tetragonal ScRe3Si8 (space group P4/mmm) by r²SCAN -> theoretical density 8.53 g cm⁻³, energy above the lowest-energy combination of other phases 200 meV per atom, cohesive energy of the solid 5.57 eV per atom, DOS at EF 0.34 per eV per atom
ThNiSi (space group I41md) by r²SCAN -> theoretical density 9.09 g cm⁻³, energy above the lowest-energy combination of other phases -36 meV per atom, cohesive energy of the solid 5.92 eV per atom, DOS at EF 0.77 per eV per atom
orthorhombic Na2CuBe3P3 (space group Imm2) by GGA-PBE -> theoretical density 2.83 g cm⁻³, energy above the lowest-energy combination of other phases 56 meV per atom, cohesive energy of the solid 3.37 eV per atom
NaGe2MoO6 (space group C2/c) by r2SCAN+rVV10 -> theoretical density 4.93 g cm⁻³, cohesive energy of the solid 5.12 eV per atom
tetragonal SmBiS (space group P4/nmm) by r2SCAN+rVV10 -> theoretical density 7.69 g cm⁻³, energy above the lowest-energy combination of other phases 139 meV per atom, DOS at EF 0.38 per eV per atom
CdMnO2 (space group P3m1) by r2SCAN+U -> theoretical density 5.59 g cm⁻³, energy above the lowest-energy combination of other phases 65 meV per atom
tetragonal CsAg2TeCl (space group I4mm) by r²SCAN -> theoretical density 5.37 g cm⁻³, cohesive energy of the solid 2.83 eV per atom
CrAl6 (space group P312) by r²SCAN -> theoretical density 3.35 g cm⁻³, energy above the lowest-energy combination of other phases 47 meV per atom, cohesive energy of the solid 3.64 eV per atom, DOS at EF 0.39 per eV per atom
Zr2Nb5Rh6 (space group R-3m) by r²SCAN -> theoretical density 9.74 g cm⁻³, cohesive energy of the solid 6.40 eV per atom, DOS at EF 0.79 per eV per atom
hexagonal Hf2TiB6 (space group P6/mmm) by r²SCAN -> theoretical density 9.19 g cm⁻³, energy above the lowest-energy combination of other phases 11 meV per atom, cohesive energy of the solid 7.14 eV per atom, DOS at EF 0.11 per eV per atom
rhombohedral nickel nitride (space group R-3c) by r²SCAN -> theoretical density 8.16 g cm⁻³, cohesive energy of the solid 4.65 eV per atom, DOS at EF 0.436 per eV per atom; vs experimental value: Ni3N (P6322): density = 7.91 g/cm³ (X-ray)
orthorhombic K2NaGaAs2 (space group Ibam) by GGA-PBE -> theoretical density 3.13 g cm⁻³, energy above the lowest-energy combination of other phases -55 meV per atom, cohesive energy of the solid 2.41 eV per atom; vs experimental value: density = 3.25 g/cm³ (X-ray density)
TiI2F2 (space group Immm), no spin by r2SCAN+D4 -> theoretical density 4.11 g cm⁻³
hexagonal NaBe2BO3F2 (space group P63) by r²SCAN -> theoretical density 3.05 g cm⁻³, energy above the lowest-energy combination of other phases 75 meV per atom, cohesive energy of the solid 5.71 eV per atom
orthorhombic WRuB (space group Cmcm) by r²SCAN -> theoretical density 14.02 g cm⁻³, cohesive energy of the solid 6.95 eV per atom, DOS at EF 0.44 per eV per atom
cubic DyNi4B4 (space group F-43m), non-spin-polarized by GGA-PBE -> theoretical density 8.11 g cm⁻³, DOS at EF 0.27 per eV per atom
cubic K2CoF6 (space group Fm-3m) by r2SCAN+U -> theoretical density 3.08 g cm⁻³
hexagonal HfNbI6 (space group P-62m) by r2SCAN+D4 -> theoretical density 5.57 g cm⁻³, energy above the lowest-energy combination of other phases 43 meV per atom, DOS at EF 0.34 per eV per atom
triclinic Lu2MgZr4O12 (space group P1) by r²SCAN -> theoretical density 6.68 g cm⁻³, cohesive energy of the solid 7.20 eV per atom
cubic KNaNiH6 (space group F-43m) by GGA-PBE -> theoretical density 1.88 g cm⁻³, energy above the lowest-energy combination of other phases 21 meV per atom, cohesive energy of the solid 2.43 eV per atom
TaW3O8 (space group P3m1) by r²SCAN -> theoretical density 10.63 g cm⁻³, energy above the lowest-energy combination of other phases 64 meV per atom, cohesive energy of the solid 6.83 eV per atom, DOS at EF 0.36 per eV per atom
hexagonal ZrTiSi (space group P-62m) by r²SCAN -> theoretical density 5.26 g cm⁻³, energy above the lowest-energy combination of other phases -48 meV per atom, cohesive energy of the solid 5.86 eV per atom, DOS at EF 0.52 per eV per atom
KGeCl5 (space group P4/m) by r2SCAN+rVV10 -> theoretical density 2.43 g cm⁻³, energy above the lowest-energy combination of other phases 200 meV per atom, cohesive energy of the solid 2.94 eV per atom
Li3AlHfO5 (space group Cm) by r²SCAN -> theoretical density 5.59 g cm⁻³, energy above the lowest-energy combination of other phases 76 meV per atom, cohesive energy of the solid 5.80 eV per atom
TaCoB (space group Pnma), no spin by r²SCAN -> theoretical density 12.91 g cm⁻³, cohesive energy of the solid 6.86 eV per atom, DOS at EF 0.71 per eV per atom
rhombohedral Nd3CNCl2 (space group R3m) by r2SCAN+rVV10 -> theoretical density 5.71 g cm⁻³, energy above the lowest-energy combination of other phases 89 meV per atom
cubic NbVCo4 (space group F-43m) by LDA -> theoretical density 9.27 g cm⁻³, DOS at EF 1.80 per eV per atom
tetragonal CsLaRu2O7 (space group P4/mmm) by r²SCAN -> theoretical density 6.00 g cm⁻³, energy above the lowest-energy combination of other phases 21 meV per atom, cohesive energy of the solid 5.23 eV per atom
trigonal Li7Y3Ag2P6 (space group P31m) by r2SCAN+rVV10 -> theoretical density 4.03 g cm⁻³, cohesive energy of the solid 3.92 eV per atom
Th2Os3Ir3Si4 (space group P6/mmm) by r²SCAN -> theoretical density 14.35 g cm⁻³, energy above the lowest-energy combination of other phases 114 meV per atom, cohesive energy of the solid 7.15 eV per atom, DOS at EF 0.43 per eV per atom
Zr6BeSb2 (space group P-62m) by r²SCAN -> theoretical density 6.91 g cm⁻³, cohesive energy of the solid 5.39 eV per atom, DOS at EF 0.423 per eV per atom
bcc iron (space group Im-3m) by GGA-PBE -> theoretical density 8.17 g cm⁻³, energy above the lowest-energy combination of other phases 0 meV per atom, cohesive energy of the solid 4.91 eV per atom, DOS at EF 0.98 per eV per atom; vs experimental value: density = 7.87 g/cm³ (α), cohesive energy = 418 kJ/mol (heat of atomization)